r2SCAN run on La on Hf's site in a stack of monoclinic HfO₂(010) between TiN(001) electrodes, 2.8 Å from the electrode's outer plane at interface 1, at a site bonded to 7 O, 9.4×10¹³ per cm² (remark: one site in one model) finished: ΔN_Bader of the electrode due to the defect (positive for electrons gained) = -0.40, d(La–O), shortest bond of the La atom = 2.18 Å, Q_Bader(La) = 2.14 e